{"compound": "monoclinic HfO₂", "space_group": "P2₁/c", "system": "Ca-on-Hf substitution next to a Ta-on-Hf substitution, -2 charge state, S = 1/2, symmetry close to C1", "method": "r²SCAN on HSE06 geometries", "N↑ − N↓ summed over all Ca atoms [electrons]": 0.00, "N↑ − N↓ summed over all Hf atoms [electrons]": 0.12, "N↑ − N↓ summed over all O atoms [electrons]": 0.26, "N↑ − N↓ summed over all Ta atoms [electrons]": 0.62}